Simulation summary

When yttrium monocarbide (C2/m, monoclinic) is calculated with rev-vdW-DF2, the ρ_calc is 4.70 g cm⁻³, the formation energy with respect to competing phases is 89 meV/atom and the D(EF) is 0.66 per eV per atom.

When Nb2ScB6 (P6/mmm, hexagonal) is calculated with r2SCAN+rVV10, the formation energy is -0.90 eV atom⁻¹.

When the (01-18) facet of Ti3ScN4 (R-3m, rhombohedral) is calculated with RPBE, the RPBE E_ads(N2, molecular) is -0.08 eV.

When the (010) facet of Sr3LaC2N4F5 (Cm, monoclinic) is calculated with r2SCAN, the γ_surf is 0.74 J/m2.

When Nb2MnTe6 (C2/m, monoclinic) is calculated with r2SCAN+rVV10, the formation energy is -0.48 eV atom⁻¹.

We ran r2SCAN+U on WTiCa2O6 (P21/c, monoclinic) and found that its largest site-resolved magnetic moment is 0.85 Bohr magnetons, its spontaneous magnetization is 0.00 T and its E(lowest non-FM order) − E(FM) is -14 meV per magnetic atom.

When K2NiF4-type barium orthoplumbate is calculated with r2SCAN+rVV10, the magnetic moment per atom is 0.00 μB per atom.

When AgZnGaS3 (Cm) is calculated with r2SCAN, the shear modulus of elasticity is 26 GPa and the Young's modulus E is 70 GPa.

We ran BEEF-vdW on GdCuGa2 (Cmcm) and found that its mean atomic volume is 18.8 Å^3/atom.

We ran r2SCAN on MoTaTe4 (Pmn21, orthorhombic) and found that its elongation of the crystal's equilibrium form is 1.03, its degree of flatness of the equilibrium particle shape is 5.402, its dominant facet family's share of the equilibrium crystal shape (ECS) area is 71 %, its weighted surface energy of the Wulff shape is 0.18 J/m2 and its 5 nm particle formation energy is -0.293 eV atom⁻¹.

When Co12Ce2Si7 (P-6, hexagonal) is calculated with r2SCAN, the elongation of the crystal's equilibrium form is 1.05, the degree of flatness of the equilibrium particle shape is 1, the dominant facet family's share of the equilibrium crystal shape (ECS) area is 30 %, the weighted surface energy of the Wulff shape is 1.97 J/m2, the 5 nm particle formation energy is -0.250 eV atom⁻¹ and the sphericity Ψ of the equilibrium particle shape is 0.96.

We ran HSE06 on Ga6Ge5 (R-3c) and found that its calculated smallest direct gap is 0.12 eV and its bandgap calculated with spin–orbit coupling (SOC) is 0.06 eV.